Calculated properties

## 1T-PtSe2-monolayer-supported Pd3 cluster, lowest form found, unreacted with the surface
r2SCAN+rVV10 results
remark: this method missed its lab check; a much lower form may have been missed; rests on an intact structure that is metastable against reacting with the surface; this method wrongly makes the bulk metal magnetic; the heaped form may be barely stable, or a saddle
energy per atom relative to the bulk metal: 1.48 eV

## a 2-atom Ni cluster on bare wurtzite ZnO(10-10), lowest form found, unreacted with the surface
r2SCAN+rVV10 results
remark: this method missed its lab check
energy per atom relative to the bulk metal: 1.77 eV
binding energy per atom against free atoms (positive if bound): 3.08 eV

## Co_6/m-WO3(001) (clean surface), lowest form found, unreacted with the surface
GGA-PBEsol results
remark: the same calculation in r2SCAN+rVV10 missed its lab check; an atom lies within the surface
energy per atom relative to the bulk metal: 1.46 eV
binding energy per atom against free atoms (positive if bound): 4.36 eV
energy to split into adsorbed clusters of 4 and 2 atoms: 0.04 eV
energy to split into adsorbed clusters of 3 and 3 atoms: 1.18 eV

## Pd_6 cluster on the clean RuO2(110) surface, lowest form found, unreacted with the surface
r2SCAN+rVV10 results
remark: this method missed its lab check; the slab's magnetism may be an artefact; this method wrongly makes the bulk metal magnetic
energy per atom relative to the bulk metal: 1.03 eV